{"formula": "NbMoCr₃C₂", "sg": "Cm", "xc": "r²SCAN+rVV10", "formation enthalpy [eV/atom]": -0.1}